Simulation summary

We ran optB88-vdW on trigonal WVS2Se2 (space group No. 156) and found that its density of states within about 0.4 eV of the Fermi level is 0.316 states/eV per atom, its spin polarisation near the Fermi level is -18.41 % and its largest spin moment on one atom is 0.713 μB.
When trigonal TiPtS4 (titanium platinum sulfide) (space group No. 164) is calculated with rev-vdW-DF2, the density of states within about 0.4 eV of the Fermi level is 0.227 states/eV per atom.
We ran TPSS on Ga_Al in MAX-phase Ti2AlN (25% Ga substitution) and found that its density of states within about 0.4 eV of the Fermi level is 0.436 states/eV per atom.
When monoclinic Ta2W4CN5 (space group No. 8) is calculated with SCAN, the density of states within about 0.4 eV of the Fermi level is 0.389 states/eV per atom.
We ran GGA-PBEsol on S substituting for O in CsO2 (space group I4/mmm) (under -2% of biaxial strain in the (001) plane, 1 in 16) and found that its density of states within about 0.4 eV of the Fermi level is 1.121 states/eV per atom.
We ran rev-vdW-DF2 on rhombohedral ZrTiNO (space group No. 160) and found that its density of states within about 0.4 eV of the Fermi level is 0.417 states/eV per atom.
When Nb2Se3Te (space group P3m1) (under +1% of biaxial strain in the (0001) plane) is calculated with DFT-LDA (remark: doubtful), the density of states within about 0.4 eV of the Fermi level is 0.740 states/eV per atom.
When V_Ru (q = 0) in tetragonal Ru2HgSi (ruthenium mercury silicide) (space group No. 123) (32-atom host supercell) is calculated with GGA-PBE, the density of states within about 0.4 eV of the Fermi level is 0.839 states/eV per atom.
When Bi substituting for Zn in ZnSiPAs (space group R3m) (1 in 7) is calculated with GGA-PBE, the density of states within about 0.4 eV of the Fermi level is 0.313 states/eV per atom.
When V_Si (q = 0) in tetragonal LiRh2Si2 (lithium rhodium silicide) (space group No. 127) (30-atom host supercell) is calculated with r²SCAN, the density of states within about 0.4 eV of the Fermi level is 0.240 states/eV per atom.
We ran optB88-vdW on W_Ta in orthorhombic TaNb2N3 (tantalum niobium nitride) (space group No. 38) (1 of 5 replaced) and found that its density of states within about 0.4 eV of the Fermi level is 0.095 states/eV per atom.
We ran GGA-PBEsol on rhombohedral In2NS (space group No. 166) and found that its density of states within about 0.4 eV of the Fermi level is 0.247 states/eV per atom.
When V_Ge (q = 0) in tetragonal Cu2FeGeS4 (space group No. 121) (32-atom host supercell) is calculated with r²SCAN (remark: not the ground state), the density of states within about 0.4 eV of the Fermi level is 0.320 states/eV per atom, the spin polarisation near the Fermi level is 24.39 %, the net spin moment of the cell is 15.79 μB and the largest spin moment on one atom is 3.274 μB.
When hcp Zn (space group P63/mmc) is calculated with GGA-PBE, the density of states within about 0.4 eV of the Fermi level is 0.234 states/eV per atom, the Drude plasma energy (mean over directions) is 9.015 eV, the Drude plasma energy (in the basal plane) is 8.621 eV, the Drude plasma energy (along c) is 9.754 eV, the resistivity times mean free path, ρλ (mean over directions) is 9.509 10⁻¹⁶ Ω m² and the resistivity times mean free path, ρλ (in the basal plane) is 10.04 10⁻¹⁶ Ω m². Experimentally, it has a plasma energy of 10.01 eV and a plasma energy of 10 eV.
When trigonal Ge2SbGaTe5 (space group No. 156) is calculated with rev-vdW-DF2, the density of states within about 0.4 eV of the Fermi level is 0.339 states/eV per atom.
When Li2RuSb2 (space group Cmcm) is calculated with SCAN, the density of states within about 0.4 eV of the Fermi level is 0.432 states/eV per atom.
When O_N (site 8 of 8) in trigonal ordered W0.25Mo0.75N (space group No. 156) (12.5% O substitution) is calculated with r²SCAN, the density of states within about 0.4 eV of the Fermi level is 0.407 states/eV per atom.
When V_C (q = 0) (site 5 of 8) in triclinic ordered HfTa1.5Nb1.5C4 (space group No. 1) (32-atom host supercell) is calculated with GGA-PBE, the density of states within about 0.4 eV of the Fermi level is 0.317 states/eV per atom.
When V_N (q = 0) (next to 6 Ti) in rhombohedral Zr2Ti2CN3 (space group No. 160) (32-atom host supercell) is calculated with GGA-PBEsol, the density of states within about 0.4 eV of the Fermi level is 0.332 states/eV per atom.
We ran r²SCAN on cubic HgReO3 (mercury rhenium oxide) (space group No. 221) and found that its density of states within about 0.4 eV of the Fermi level is 0.529 states/eV per atom.
We ran r²SCAN on V_Cu (q = 0) in fluorite-type Al2Cu (24-atom host supercell) and found that its density of states within about 0.4 eV of the Fermi level is 0.279 states/eV per atom.
We ran GGA-PBEsol on Nb_Fe in bcc elemental iron (space group No. 229) (1 of 32 replaced) and found that its density of states within about 0.4 eV of the Fermi level is 0.879 states/eV per atom, its spin polarisation near the Fermi level is 28.06 %, its net spin moment of the cell is 65.17 μB and its largest spin moment on one atom is 2.295 μB.
When orthorhombic Ag-Au-In compound Ag3Au3In2 (space group No. 25) is calculated with DFT-LDA, the density of states within about 0.4 eV of the Fermi level is 0.275 states/eV per atom.
When trigonal GaAlNAs (space group No. 156) is calculated with GGA-PBEsol (remark: doubtful), the density of states within about 0.4 eV of the Fermi level is 0.095 states/eV per atom.